Relaxed structures from a DFT study of these cases:
- N on O's site with added H near the interface of amorphous Al2O3 on amorphous InGaZn4O7
- N on O's site near the interface of amorphous Al2O3 on amorphous InGaZn4O7

They can include metastable forms and reference structures, such as a clean host or a free molecule. Learned potentials proposed many of the starting structures, and made any amorphous part.

A periodic cell (Al52Ga11HIn11NO154Zn44, charge +1, net moment 1 μB), relaxed in r2SCAN:
274
Lattice="11 0 0 0 11 0 0 0 25.5228" pbc="T T T"
O 2.185 0.322 0.002
Al 3.626 1.356 0.039
Zn 3.575 4.388 0.05
Zn 0.556 1.332 0.174
O 5.522 3.895 0.171
O 8.568 7.76 0.177
Al 10.687 4.586 0.349
Zn 2.29 6.936 0.322
Zn 10.526 7.906 0.437
Zn 5.094 8.642 0.374
Ga 6.647 0.505 0.515
O 7.009 9.736 0.583
In 7.564 5.827 0.658
O 3.21 8.832 0.777
Zn 8.614 2.319 1.409
O 2.995 5.602 1.444
O 6.006 7.206 1.431
O 3.954 1.885 1.699
O 10.422 1.567 1.813
O 6.869 1.37 2.124
O 7.757 3.989 2.057
O 10.85 4.479 2.143
O 0.859 7.614 2.108
In 7.737 8.456 2.123
In 5.704 3.206 2.271
Zn 4.463 6.524 2.384
Zn 1.351 5.715 2.568
O 8.675 6.603 2.568
Zn 2.365 8.893 2.589
Zn 10.669 10.899 2.743
Ga 3.046 0.969 3.03
O 9.53 9.359 2.97
O 1.657 10.685 3.012
Zn 0.323 2.78 3.155
O 4.865 4.884 3.33
Zn 10.477 7.678 3.526
In 8.927 4.82 3.633
O 3.789 7.922 3.616
O 6.945 9.596 3.659
O 2.147 2.424 3.816
O 4.373 10.996 3.838
Zn 6.291 0.634 3.853
O 5.484 2.521 4.38
O 1.941 5.474 4.447
Zn 5.263 8.957 4.44
Ga 8.641 10.027 4.609
O 10.181 3.366 4.699
In 3.423 3.848 4.659
O 10.278 0.181 4.772
Zn 5.735 5.752 4.843
O 0.929 8.416 4.875
O 9.943 6.334 5.028
Zn 1.073 10.376 5.018
Zn 2.605 7.314 5.059
O 7.561 5.014 5.282
O 7.659 0.45 5.359
O 6.358 7.393 5.559
Zn 4.244 0.506 5.715
In 0.359 4.819 5.724
O 8.91 8.676 5.848
Zn 9.416 1.575 5.91
Ga 8.136 6.867 5.894
O 4.631 4.668 6.104
O 2.382 0.175 6.205
In 6.436 3.238 6.176
O 5.037 9.752 6.21
O 1.806 3.558 6.645
In 10.761 7.995 6.597
O 3.261 7.709 6.837
Zn 6.619 10.812 6.894
O 5.357 1.457 7.033
Zn 1.491 1.633 7
O 8.191 2.472 7.149
Zn 5.356 8.145 7.234
O 0.523 6.149 7.401
Zn 2.8 9.574 7.423
O 10.687 1.44 7.6
O 8.718 6.866 7.723
O 0.822 9.297 7.761
Zn 4.671 5.119 7.996
Zn 2.275 6.701 8.094
O 6.237 4.037 8.21
O 6.734 9.631 8.418
Ga 1.97 3.804 8.505
O 5.601 6.767 8.537
Zn 4.235 1.176 8.589
Zn 9.695 2.846 8.552
Zn 0.046 10.819 8.643
Zn 6.985 2.347 8.781
Zn 7.317 5.623 8.777
O 2.546 2.086 8.874
Zn 10.224 5.708 8.923
O 3.833 10.279 8.963
O 3.07 5.136 9.094
In 8.351 8.531 9.072
O 0.38 3.979 9.389
O 8.777 4.468 9.351
O 9.485 10.155 9.694
O 5.691 1.393 9.937
O 2.433 7.647 9.854
O 8.53 2.053 10.089
Zn 5.675 10.187 10.062
O 10.498 7.128 10.217
H 3.291 7.308 10.16
O 1.128 10.983 10.299
O 7.61 7.114 10.384
Zn 5.653 7.187 10.433
In 2.807 9.697 10.739
Ga 8.505 0.374 10.818
In 2.122 1.713 10.973
Ga 8.396 3.704 11.113
Ga 1.051 7.216 11.121
O 4.681 8.75 11.223
Zn 0.373 4.381 11.339
Ga 5.409 2.467 11.395
O 6.571 3.934 11.398
Zn 3.469 5.024 11.353
Zn 10.727 9.967 11.409
O 7.128 10.342 11.357
O 3.685 3.135 11.46
Zn 8.999 6.952 11.726
O 3.495 0.344 11.836
O 9.597 4.963 11.834
N 4.962 6.087 11.887
O 1.696 5.735 12.041
O 1.218 8.806 11.99
O 0.701 2.667 12.148
O 9.711 0.41 12.201
O 9.441 8.66 12.615
O 8.459 2.676 12.882
Zn 6.466 5.334 12.863
Zn 4.795 7.853 12.999
Zn 7.783 9.606 13.025
O 5.638 1.645 13.141
Ga 10.174 1.974 13.121
Al 4.132 0.544 13.44
O 8.033 6.252 13.621
Zn 0.024 8.599 13.7
Zn 9.677 5.268 13.796
O 3.045 7.518 13.847
Al 2.019 6.063 14.049
Ga 7.131 2.431 14.124
Zn 1.572 2.694 14.148
Zn 4.337 3.246 14.128
O 6.378 8.337 14.101
O 2.749 4.421 14.212
O 0.234 6.686 14.195
O 3.195 1.661 14.318
O 4.259 9.973 14.319
O 0.221 1.229 14.379
O 10.55 3.727 14.396
O 6.208 4.074 14.371
O 7.237 10.656 14.6
O 1.272 9.623 14.8
Al 2.888 8.908 14.931
Al 7.602 7.325 14.989
Al 5.819 9.778 15.262
Al 0.396 10.996 15.536
O 7.825 1.902 15.764
O 9.103 7.819 15.83
O 9.74 10.418 15.939
Al 8.161 0.195 15.975
O 4.348 5.698 16.009
O 1.805 6 15.956
Al 0.169 6.731 16.034
Al 10.773 3.779 16.12
Al 5.909 4.788 16.085
O 4.599 3.252 16.177
Al 2.962 4.443 16.153
O 6.824 6.388 16.231
O 1.507 3.253 16.256
O 5.344 0.161 16.55
O 10.113 5.421 16.584
O 3.209 8.411 16.577
O 6.424 8.911 16.696
O 0.932 0.528 17.041
O 7.409 4.164 17
Al 9.759 8.975 16.974
Al 4.849 1.782 17.119
O 0.362 8.205 17.055
O 9.864 2.867 17.251
Al 3.542 6.492 17.427
Al 1.63 1.992 17.53
Al 7.973 2.533 17.537
Al 8.573 5.365 17.558
O 7.762 0.037 17.721
Al 6.444 7.465 17.802
Al 1.949 8.661 17.825
O 3.297 1.535 17.945
O 3.066 4.739 17.932
Al 6.108 10.257 17.983
O 6.179 2.334 18.208
O 5.054 6.544 18.438
O 7.809 6.611 18.569
O 2.445 7.208 18.626
O 9.492 9.435 18.669
O 2.235 10.042 18.839
O 1.106 2.936 18.925
O 8.794 1.913 19.111
Al 10.213 3.076 19.114
O 9.194 4.583 19.106
O 5.985 8.823 19.07
Al 8.959 0.15 19.25
O 5.108 0.141 19.325
Al 3.345 0.347 19.259
Al 2.516 4.184 19.489
Al 5.757 3.1 19.724
O 3.955 3.11 20.104
O 6.472 4.694 20.06
O 1.143 5.299 20.067
Al 5.206 5.93 20.091
O 0.74 8.414 20.145
Al 10.012 8.506 20.068
Al 8.199 5.627 20.163
O 10.687 0.26 20.263
Al 2.032 6.965 20.334
Al 1.194 10.147 20.424
O 9.354 6.994 20.478
O 3.58 5.584 20.639
Al 5.047 8.648 20.571
O 7.765 10.804 20.556
O 2.458 0.426 20.796
Al 6.118 0.349 20.87
O 10.544 3.036 20.951
O 3.316 8.343 20.978
O 5.919 2.074 21.153
O 5.865 7.164 21.192
Al 0.575 4.376 21.428
O 9.531 9.193 21.649
Al 10.752 1.435 21.676
O 5.303 9.989 21.662
Al 4.271 2.635 21.85
O 8.374 5.554 22.035
O 2.19 3.772 22.052
O 1.835 6.644 22.143
Al 9.034 7.302 22.199
Al 8.412 10.487 22.231
O 0.96 10.072 22.365
O 9.24 1.133 22.525
Al 3.291 5.343 22.513
Al 2.36 0.324 22.586
Al 2.976 8.079 22.749
O 3.971 1.153 22.778
O 4.721 4.091 22.816
O 1.074 1.617 22.948
O 6.843 0.325 22.996
O 10.793 4.822 22.972
O 7.637 7.947 23.01
Al 5.979 7.227 23.087
O 4.214 6.839 23.166
Al 8.96 4.583 23.346
O 10.436 7.5 23.291
O 7.557 3.383 23.403
Al 10.622 9.318 23.38
Al 5.076 10.57 23.39
O 3.264 9.853 23.495
Al 7.904 1.663 23.552
Al 0.817 6.363 23.66
Al 1.649 3.272 23.776
O 8.972 9.956 23.901
Al 6.045 4.223 24.002
O 2.289 5.104 24.101
O 5.761 8.876 24.097
O 6.537 5.888 24.215
O 1.935 7.877 24.224
Al 7.709 8.897 24.559
O 3.027 2.742 24.756
Al 2.124 9.575 25.014
O 5.053 0.416 25.091
O 0.401 3.168 25.11
O 9.079 4.739 25.131
O 0.3 9.552 25.099
O 8.02 1.477 25.279
O 0.355 6.153 25.438

A periodic cell (Al52Ga11HIn11NO154Zn44), relaxed in r2SCAN:
274
Lattice="11 0 0 0 11 0 0 0 25.5228" pbc="T T T"
Al 3.623 1.353 0.045
Zn 3.567 4.396 0.045
Zn 0.556 1.331 0.202
O 5.52 3.897 0.168
O 8.562 7.748 0.165
Al 10.684 4.577 0.352
Zn 2.241 6.975 0.386
Zn 10.515 7.901 0.439
Zn 5.089 8.634 0.379
Ga 6.646 0.499 0.514
O 7.007 9.729 0.574
In 7.561 5.812 0.664
O 3.209 8.846 0.789
Zn 8.615 2.304 1.423
O 2.989 5.6 1.438
O 6.008 7.197 1.427
O 3.951 1.874 1.702
O 10.422 1.558 1.826
O 6.87 1.368 2.118
O 7.759 3.983 2.06
O 10.851 4.47 2.142
O 0.878 7.6 2.085
In 7.749 8.45 2.114
In 5.698 3.198 2.272
Zn 4.459 6.518 2.382
Zn 1.355 5.694 2.585
O 8.689 6.596 2.558
Zn 2.366 8.9 2.631
Zn 10.722 10.892 2.783
O 9.546 9.36 2.937
Ga 3.046 0.955 3.05
O 1.671 10.68 3.027
Zn 0.328 2.77 3.168
O 4.859 4.875 3.32
Zn 10.485 7.681 3.519
In 8.943 4.814 3.635
O 3.796 7.91 3.618
O 6.957 9.601 3.632
O 2.156 2.431 3.804
O 4.397 10.986 3.819
Zn 6.3 0.634 3.852
O 5.491 2.522 4.375
O 1.952 5.46 4.446
Zn 5.281 8.947 4.425
Ga 8.647 10.028 4.583
O 10.194 3.358 4.707
In 3.426 3.836 4.676
O 10.28 0.173 4.775
Zn 5.732 5.746 4.827
O 0.924 8.373 4.84
O 9.962 6.3 5.02
Zn 2.607 7.299 5.071
Zn 1.006 10.317 5.203
O 7.677 0.459 5.337
O 7.564 5.017 5.269
O 6.348 7.389 5.528
Zn 4.28 0.495 5.704
In 0.38 4.815 5.745
O 8.919 8.642 5.768
Zn 9.428 1.585 5.904
Ga 8.121 6.871 5.876
O 4.646 4.666 6.099
O 2.427 0.223 6.178
In 6.445 3.244 6.177
O 5.109 9.766 6.18
O 1.839 3.571 6.644
In 10.744 7.928 6.583
O 3.252 7.738 6.828
Zn 6.661 10.829 6.897
O 5.384 1.469 7.021
Zn 1.517 1.645 7.007
O 8.192 2.47 7.146
Zn 5.336 8.174 7.225
O 0.584 6.154 7.42
O 0.727 9.504 7.446
Zn 2.755 9.582 7.43
O 10.701 1.493 7.583
O 8.761 6.892 7.693
Zn 4.688 5.135 7.989
O 6.261 4.058 8.207
Zn 2.363 6.775 8.222
O 6.792 9.658 8.416
Zn 4.215 1.146 8.538
Zn 9.688 2.875 8.534
Ga 1.985 3.823 8.512
O 5.63 6.784 8.489
Zn 0.041 10.857 8.632
Zn 6.964 2.352 8.789
Zn 7.335 5.668 8.769
O 2.548 2.094 8.863
Zn 10.265 5.723 8.938
O 3.839 10.271 8.89
O 3.113 5.116 9.114
In 8.38 8.532 9.099
O 0.393 3.995 9.4
O 8.786 4.495 9.35
O 9.52 10.164 9.698
O 2.36 7.751 9.826
O 5.676 1.326 9.89
O 8.536 2.066 10.069
Zn 5.728 10.183 10.058
O 10.464 7.139 10.242
O 1.172 10.95 10.247
O 7.591 7.117 10.37
Zn 5.561 7.207 10.393
In 2.878 9.611 10.688
Ga 8.558 0.394 10.827
In 2.095 1.69 10.957
Ga 1.105 7.269 11.042
Ga 8.416 3.705 11.094
O 6.508 3.77 11.226
O 4.786 8.834 11.221
H 5.978 4.651 11.254
Zn 3.49 5.101 11.286
Ga 5.275 2.29 11.377
Zn 0.39 4.423 11.354
Zn 10.783 9.983 11.408
O 7.167 10.405 11.379
O 3.645 3.135 11.467
Zn 9 6.973 11.707
O 3.516 0.351 11.806
O 9.577 4.964 11.85
N 5.102 5.974 11.852
O 1.69 5.768 12.046
O 1.211 8.817 12.036
O 9.795 0.456 12.169
O 0.705 2.692 12.152
O 9.419 8.667 12.633
O 8.423 2.665 12.835
Zn 4.753 7.697 12.891
Zn 7.724 9.55 13.007
O 5.619 1.625 13.146
Ga 10.173 2.012 13.126
Zn 6.436 5.565 13.107
Al 4.1 0.521 13.439
O 8.085 6.3 13.718
Zn 0.036 8.586 13.677
Zn 9.704 5.302 13.805
O 3.033 7.514 13.855
Al 2.008 6.07 14.014
Ga 7.119 2.426 14.103
Zn 1.575 2.692 14.126
Zn 4.323 3.268 14.073
O 6.35 8.304 14.116
O 2.728 4.425 14.223
O 0.229 6.678 14.231
O 3.191 1.667 14.311
O 4.236 9.983 14.341
O 0.212 1.243 14.39
O 10.496 3.707 14.391
O 6.216 4.071 14.373
O 7.224 10.624 14.601
O 1.268 9.615 14.824
Al 2.888 8.898 14.924
Al 7.603 7.377 15.06
Al 5.798 9.747 15.247
Al 0.397 10.998 15.531
O 7.815 1.889 15.745
O 9.098 7.823 15.909
O 9.74 10.424 15.948
Al 8.152 0.179 15.961
O 4.362 5.685 16.008
O 1.827 6.013 15.98
Al 10.75 3.759 16.111
Al 2.956 4.441 16.14
Al 5.905 4.758 16.099
Al 0.184 6.722 16.063
O 4.596 3.239 16.157
O 1.489 3.255 16.251
O 6.846 6.362 16.265
O 5.336 0.144 16.556
O 10.113 5.407 16.588
O 3.222 8.404 16.579
O 6.426 8.891 16.692
O 0.93 0.524 17.044
O 7.405 4.14 17.009
Al 9.784 8.994 16.996
Al 4.839 1.771 17.101
O 0.373 8.204 17.079
O 9.855 2.84 17.249
Al 3.526 6.49 17.406
Al 1.622 1.994 17.523
Al 7.966 2.509 17.53
Al 8.547 5.378 17.541
O 7.759 0.038 17.717
Al 6.434 7.458 17.817
Al 1.965 8.661 17.823
O 3.291 1.534 17.94
O 3.069 4.726 17.927
Al 6.104 10.252 17.976
O 6.166 2.319 18.2
O 5.038 6.542 18.438
O 7.792 6.604 18.593
O 2.446 7.205 18.63
O 9.497 9.444 18.686
O 2.238 10.04 18.844
O 1.099 2.934 18.923
O 8.782 1.912 19.12
Al 10.203 3.076 19.107
O 9.191 4.584 19.093
O 5.981 8.822 19.07
O 5.103 0.133 19.329
Al 8.955 0.151 19.254
Al 3.343 0.35 19.259
Al 2.512 4.18 19.483
Al 5.75 3.088 19.716
O 3.948 3.099 20.101
O 6.464 4.681 20.057
O 1.143 5.296 20.067
Al 5.202 5.921 20.085
Al 10.018 8.502 20.075
Al 8.2 5.62 20.159
O 0.743 8.412 20.157
O 10.688 0.261 20.267
Al 2.034 6.962 20.335
Al 1.195 10.146 20.427
O 9.362 6.987 20.479
O 3.577 5.575 20.639
Al 5.044 8.642 20.57
O 7.762 10.799 20.559
O 2.458 0.424 20.798
Al 6.113 0.341 20.869
O 10.537 3.036 20.948
O 3.316 8.336 20.984
O 5.914 2.066 21.15
O 5.862 7.156 21.187
Al 0.573 4.371 21.426
Al 10.749 1.436 21.676
O 9.532 9.19 21.651
O 5.304 9.98 21.665
Al 4.266 2.628 21.847
O 2.189 3.762 22.045
O 8.373 5.547 22.031
O 1.836 6.639 22.144
Al 9.036 7.294 22.199
Al 8.411 10.481 22.233
O 0.959 10.069 22.369
O 9.238 1.128 22.525
Al 3.288 5.333 22.511
Al 2.356 0.32 22.592
O 3.97 1.146 22.776
O 4.719 4.082 22.812
Al 2.979 8.068 22.757
O 1.072 1.617 22.942
O 6.842 0.319 22.998
O 10.789 4.815 22.969
O 7.636 7.944 23.002
Al 5.979 7.218 23.083
O 4.216 6.825 23.163
Al 8.958 4.578 23.346
O 10.441 7.493 23.288
O 7.554 3.376 23.399
Al 10.622 9.311 23.382
Al 5.074 10.562 23.392
O 3.264 9.844 23.495
Al 7.903 1.658 23.555
Al 0.825 6.355 23.668
Al 1.649 3.265 23.777
O 8.97 9.948 23.902
Al 6.042 4.217 24
O 2.281 5.09 24.092
O 5.756 8.864 24.096
O 6.543 5.879 24.206
O 1.944 7.863 24.236
Al 7.703 8.889 24.555
O 3.032 2.74 24.755
Al 2.125 9.57 25.018
O 5.05 0.412 25.089
O 0.401 3.16 25.111
O 9.075 4.728 25.129
O 0.301 9.539 25.096
O 8.021 1.473 25.28
O 0.343 6.144 25.434
O 2.178 0.324 25.502

A periodic cell (Al52Ga11HIn11NO154Zn44), relaxed in r2SCAN:
274
Lattice="11 0 0 0 11 0 0 0 25.5228" pbc="T T T"
Al 3.622 1.353 0.05
Zn 3.566 4.396 0.052
Zn 0.555 1.329 0.213
O 5.521 3.898 0.173
O 8.562 7.747 0.168
Al 10.683 4.574 0.357
Zn 2.236 6.979 0.399
Zn 5.088 8.632 0.386
Ga 6.644 0.498 0.517
Zn 10.514 7.902 0.45
O 7.006 9.728 0.578
In 7.561 5.807 0.671
O 3.209 8.847 0.794
Zn 8.615 2.3 1.428
O 2.988 5.598 1.442
O 6.008 7.193 1.428
O 3.951 1.872 1.706
O 10.42 1.553 1.832
O 6.871 1.366 2.12
O 7.759 3.978 2.067
O 10.85 4.465 2.147
O 0.877 7.596 2.087
In 7.748 8.444 2.118
In 5.697 3.195 2.28
Zn 4.46 6.513 2.388
Zn 1.354 5.688 2.592
O 8.688 6.589 2.559
Zn 2.364 8.899 2.64
Zn 10.726 10.886 2.79
O 9.545 9.355 2.935
O 1.671 10.679 3.015
Ga 3.045 0.949 3.055
Zn 0.33 2.765 3.172
O 4.862 4.873 3.328
Zn 10.481 7.674 3.526
In 8.944 4.809 3.643
O 3.795 7.904 3.619
O 6.953 9.589 3.636
Zn 6.303 0.625 3.849
O 2.158 2.43 3.804
O 4.402 10.976 3.812
O 5.487 2.514 4.381
Zn 5.275 8.943 4.432
O 1.953 5.45 4.451
Ga 8.645 10.018 4.584
O 10.196 3.349 4.712
In 3.43 3.828 4.683
O 10.277 0.163 4.776
Zn 5.731 5.742 4.839
O 0.92 8.358 4.837
O 9.962 6.284 5.025
Zn 2.603 7.288 5.068
Zn 0.987 10.301 5.236
O 7.675 0.449 5.334
O 7.563 5.01 5.276
O 6.35 7.383 5.545
Zn 4.298 0.512 5.693
In 0.381 4.806 5.753
O 8.923 8.627 5.76
Zn 9.434 1.575 5.905
Ga 8.121 6.858 5.896
O 2.44 0.238 6.141
O 4.651 4.655 6.108
In 6.453 3.237 6.187
O 5.096 9.761 6.188
In 10.742 7.919 6.593
O 1.846 3.565 6.652
O 3.262 7.73 6.818
Zn 6.661 10.825 6.896
O 5.395 1.468 7.017
Zn 1.532 1.639 7.003
O 8.204 2.457 7.146
Zn 5.349 8.166 7.235
O 0.586 6.147 7.426
O 0.75 9.518 7.395
Zn 2.802 9.595 7.369
O 10.719 1.474 7.582
O 8.774 6.894 7.704
Zn 4.695 5.117 7.999
O 6.261 4.035 8.221
Zn 2.378 6.761 8.203
O 6.803 9.665 8.419
Zn 9.725 2.868 8.528
Ga 1.993 3.817 8.521
O 5.619 6.774 8.503
Zn 4.248 1.186 8.554
Zn 0.064 10.832 8.624
Zn 7.016 2.347 8.8
Zn 7.311 5.63 8.849
O 3.843 10.306 8.846
O 2.551 2.085 8.876
Zn 10.251 5.718 8.935
O 3.115 5.114 9.118
In 8.358 8.503 9.123
O 8.8 4.466 9.328
O 0.405 3.993 9.406
O 9.554 10.112 9.689
O 2.304 7.754 9.799
O 5.697 1.372 9.913
O 8.611 2.032 10.067
Zn 5.767 10.235 10.059
O 10.425 7.143 10.25
O 1.173 10.898 10.26
Zn 5.492 7.136 10.413
O 7.554 7.083 10.384
In 2.907 9.599 10.611
Ga 8.622 0.361 10.805
In 2.14 1.659 10.962
Ga 1.076 7.216 11.014
Ga 8.433 3.668 11.094
O 4.819 8.891 11.163
Zn 3.532 5.088 11.309
Ga 5.407 2.45 11.372
O 6.626 3.838 11.356
Zn 0.404 4.37 11.362
Zn 10.822 9.903 11.402
O 7.215 10.411 11.373
O 3.688 3.132 11.48
Zn 8.953 6.931 11.729
O 3.452 0.277 11.836
O 9.605 4.923 11.828
N 4.91 6.172 12.001
O 1.654 5.753 12.073
O 1.285 8.714 12.105
O 9.836 0.377 12.183
O 0.73 2.635 12.153
O 9.426 8.664 12.606
Zn 6.399 5.302 12.772
O 8.494 2.625 12.905
Zn 4.959 7.862 12.891
Zn 7.796 9.642 13.029
O 5.627 1.62 13.131
Ga 10.204 1.942 13.102
H 2.305 8.073 13.05
Al 4.117 0.536 13.414
O 8.009 6.239 13.598
Zn 10.946 8.608 13.744
Zn 9.621 5.241 13.781
O 2.818 7.632 13.819
Al 1.896 5.992 14.012
Ga 7.128 2.404 14.111
Zn 1.577 2.693 14.141
Zn 4.332 3.261 14.051
O 6.408 8.39 14.118
O 2.737 4.418 14.219
O 0.167 6.699 14.216
O 3.195 1.657 14.312
O 4.24 9.977 14.346
O 10.622 3.804 14.398
O 6.218 4.051 14.353
O 0.173 1.293 14.465
O 7.233 10.698 14.609
O 1.23 9.671 14.832
Al 7.598 7.314 14.959
Al 2.854 9.012 15.01
Al 5.823 9.796 15.26
Al 0.358 0.032 15.582
O 7.816 1.917 15.787
O 9.081 7.828 15.83
O 1.776 5.989 15.929
Al 8.143 0.212 15.999
Al 5.902 4.795 16.044
O 4.334 5.718 16
Al 0.148 6.732 16.038
O 9.716 10.426 15.969
Al 10.789 3.802 16.124
Al 2.965 4.442 16.135
O 4.586 3.269 16.157
O 6.804 6.405 16.215
O 1.513 3.253 16.273
O 5.334 0.176 16.557
O 10.11 5.433 16.622
O 3.178 8.407 16.598
O 6.384 8.924 16.707
O 7.396 4.186 16.997
Al 9.735 8.971 16.983
O 0.91 0.535 17.091
Al 4.842 1.803 17.102
O 0.341 8.201 17.07
O 9.864 2.893 17.252
Al 3.541 6.48 17.437
Al 1.629 2.002 17.543
Al 7.966 2.562 17.532
Al 8.568 5.37 17.569
O 7.742 0.022 17.739
Al 6.433 7.468 17.791
O 3.297 1.538 17.945
O 3.06 4.739 17.927
Al 1.919 8.644 17.86
Al 6.086 10.259 17.99
O 6.171 2.347 18.204
O 5.048 6.544 18.442
O 7.797 6.617 18.569
O 2.438 7.19 18.637
O 9.481 9.434 18.678
O 2.24 10.037 18.847
O 1.104 2.943 18.939
O 8.79 1.911 19.098
Al 10.206 3.079 19.113
O 9.175 4.58 19.119
O 5.972 8.822 19.078
Al 8.943 0.149 19.248
O 5.102 0.144 19.339
Al 3.342 0.351 19.262
Al 2.51 4.187 19.489
Al 5.75 3.099 19.724
O 3.949 3.111 20.103
O 6.465 4.694 20.066
O 1.137 5.298 20.078
Al 5.201 5.93 20.093
O 0.738 8.415 20.132
Al 10.008 8.506 20.073
Al 8.186 5.63 20.17
O 10.681 0.258 20.267
Al 2.033 6.958 20.348
Al 1.19 10.149 20.429
O 9.346 6.995 20.479
O 3.574 5.583 20.641
Al 5.042 8.646 20.578
O 7.761 10.806 20.565
O 2.453 0.428 20.798
Al 6.113 0.349 20.883
O 10.534 3.033 20.951
O 3.312 8.336 20.988
O 5.912 2.075 21.155
O 5.862 7.16 21.195
Al 0.572 4.365 21.433
Al 10.747 1.433 21.678
O 9.532 9.191 21.653
O 5.299 9.984 21.67
Al 4.259 2.634 21.851
O 2.192 3.761 22.049
O 8.372 5.552 22.039
O 1.833 6.643 22.151
Al 9.034 7.298 22.204
Al 8.411 10.483 22.236
O 0.958 10.065 22.365
O 9.237 1.129 22.53
Al 3.288 5.335 22.519
Al 2.355 0.32 22.593
O 3.967 1.148 22.774
O 4.718 4.087 22.815
Al 2.976 8.07 22.764
O 1.07 1.616 22.942
O 6.839 0.323 22.997
O 10.788 4.812 22.974
O 7.634 7.948 23.006
Al 5.978 7.221 23.091
O 4.214 6.827 23.166
O 10.441 7.494 23.288
O 7.553 3.378 23.401
Al 8.957 4.579 23.352
Al 10.623 9.31 23.387
Al 5.071 10.563 23.398
O 3.26 9.845 23.498
Al 7.901 1.66 23.558
Al 0.824 6.355 23.676
Al 1.649 3.263 23.783
O 8.97 9.949 23.904
Al 6.041 4.219 24.005
O 2.279 5.089 24.095
O 5.754 8.865 24.101
O 6.543 5.881 24.21
O 1.944 7.863 24.243
Al 7.703 8.889 24.562
O 3.035 2.741 24.756
Al 2.124 9.571 25.025
O 5.049 0.414 25.09
O 0.403 3.158 25.117
O 9.074 4.724 25.135
O 0.3 9.539 25.099
O 8.018 1.472 25.282
O 0.339 6.142 25.438
O 2.177 0.327 25.5
